[HSE06-D3//r²SCAN+rVV10] CF2 adsorbed on hydroxylated monoclinic HfO2(-111), with 2.3 terminal OH, 2.3 bridging OH and 2.3 H2O per nm², coverage 0.76 per nm², reacted: split into CF (on O) and F (on Hf), 1 C-F bond opened (remark: not checked against measurements; other products may be lower): reactive adsorption energy from the gas (negative if exothermic) = -2.14 eV
[RPBE-D3//r²SCAN+rVV10] InEt3 adsorbed on hydroxylated wurtzite ZnO(0001), with 5.6 bridging OH per nm², coverage 0.92 per nm², reacted: split into InC4H10 (on O) and C2H5 (on Zn), 1 In-C bond opened (remark: not checked against measurements; the slab has an unscreened polarization field; other products may be lower): reactive adsorption energy from the gas (negative if exothermic) = -2.57 eV
[ωB97M-V//r²SCAN+rVV10] adsorbed acacH (enol) on the bare GaN(10-10) surface, coverage 1.01 per nm², reacted: split into C5H7O2 (on Ga) and H (on N), 1 O-H bond opened (remark: not checked against measurements; other products may be lower): reactive adsorption energy from the gas (negative if exothermic) = -3.80 eV
[rev-vdW-DF2//r²SCAN+rVV10] MeCHO adsorbed on dried amorphous SiO2, with strained, exposed Si and 1.4 free OH per nm², coverage 0.69 per nm², reacted: its O on 1 Si, 1 of its C on 1 O, inserted into a surface bond, and in the surface 1 Si-O bond opened (remark: the same calculation in r2SCAN+rVV10 missed its lab check; one small patch, and a learned potential made the glass; the surface is metastable, as it has a lower form; other products may be lower): reactive adsorption energy from the gas (negative if exothermic) = -2.14 eV
[rev-vdW-DF2//r²SCAN+rVV10] Br2 adsorbed on Si(111), with one H on each top Si atom, coverage 0.87 per nm², reacted: split into 2 × Br (on Si), 1 Br-Br bond opened (remark: not checked against measurements; other products may be lower): reactive adsorption energy from the gas (negative if exothermic) = -1.75 eV
[RPBE-D3//r²SCAN+rVV10] AlMe3 adsorbed on bare bixbyite In2O3(111), coverage 0.56 per nm², reacted: split into AlCH3 (on O) and C2H6 (unbound), 2 Al-C bonds opened and 1 C-C bond formed (remark: not checked against measurements; electrons probably enter the slab's conduction band, so it's sensitive to the cell and method; counts from the monomer, though the vapour can be largely dimers; other products may be lower): reactive adsorption energy from the gas (negative if exothermic) = -4.23 eV
[RPBE-D3//r²SCAN+rVV10] MeOH adsorbed on bare hexagonal La2O3(0001), coverage 0.83 per nm², reacted: split into CH3O (on La) and H (on La and O), 1 O-H bond opened (remark: other products may be lower): reactive adsorption energy from the gas (negative if exothermic) = -0.49 eV
[RPBE-D3//r²SCAN+rVV10] HBr on the chlorinated rutile TiO2(110) surface carrying 2.6 terminal and 2.6 bridging Cl atoms per nm², coverage 0.87 per nm², reacted: split into Br (on Ti) and H (on O), 1 Br-H bond opened (remark: not checked against measurements; depends on the slab's thickness; other products may be lower): reactive adsorption energy from the gas (negative if exothermic) = -0.89 eV
[rev-vdW-DF2] ClF3 adsorbed on Ru(0001), with a quarter layer of O in hcp hollows (2×2), coverage 0.99 per nm², reacted: split into Cl (on Ru) and 3 × F (on Ru), 3 Cl-F bonds opened (remark: not checked against measurements; other products may be lower): reactive adsorption energy from the gas (negative if exothermic) = -8.84 eV
[RPBE] HCl adsorbed on bare W(110), coverage 0.88 per nm², reacted: split into Cl (on W) and H (on W), 1 Cl-H bond opened (remark: the same calculation in r2SCAN+rVV10 missed its lab check; other products may be lower): reactive adsorption energy from the gas (negative if exothermic) = -2.15 eV
[RPBE-D3//r²SCAN+rVV10] AlMe3 adsorbed on bare tetragonal SrTiO3(001), TiO2-ended, coverage 0.83 per nm², reacted: split into AlCH3 (on O and Sr) and 2 × CH3 (on Ti), 2 Al-C bonds opened (remark: not checked against measurements; the real surface's reconstruction is left out; counts from the monomer, though the vapour can be largely dimers; other products may be lower): reactive adsorption energy from the gas (negative if exothermic) = -3.05 eV
[r²SCAN+rVV10] O3 on bare CoSi2(111) terminated by a Si-Co-Si trilayer, coverage 0.91 per nm², reacted: split into 2 × O (on Si) and O (on Co and Si), 2 O-O bonds opened (remark: not checked against measurements; other products may be lower): reactive adsorption energy from the gas (negative if exothermic) = -11.93 eV
[r²SCAN+rVV10] tricarbonyl(2,3-dimethylbutadiene)ruthenium adsorbed on bare Mo(110), coverage 0.89 per nm², reacted: split into RuC8H10O2 (on Mo) and CO (on Mo), 1 Ru-C bond opened (remark: this method missed its lab check; other products may be lower): reactive adsorption energy from the gas (negative if exothermic) = -5.62 eV
[vdW-DF2] AlMe2(OiPr) adsorbed on TiN(111), with a full layer of O in the places of the next N, and H on one O in three, coverage 1.08 per nm², reacted: AlC5H14O (with H from the surface, on O) (remark: not checked against measurements; an idealized termination; counts from the monomer, though the vapour can be largely dimers; other products may be lower): reactive adsorption energy from the gas (negative if exothermic) = -2.05 eV
[r²SCAN+rVV10] MoO2Cl2 adsorbed on bare θ-TaN(0001), ending in Ta, coverage 1.12 per nm², reacted: split into MoCl (on Ta), 2 × O (on Ta) and Cl (on Ta), 2 Mo-O and 1 Mo-Cl bonds opened (remark: this method missed its lab check; the surface is metastable, as it has a lower form; other products may be lower): reactive adsorption energy from the gas (negative if exothermic) = -9.58 eV
[rev-vdW-DF2] ZrCp(NMe2)3 adsorbed on bare C54-TiSi2(001), coverage 0.64 per nm², reacted: split into ZrC9H17N2 (on Si and Ti) and C2H6N (on Ti), 1 Zr-N bond opened (remark: not checked against measurements; the thin slab distorts; the surface is metastable, as it has a lower form; other products may be lower): reactive adsorption energy from the gas (negative if exothermic) = -2.61 eV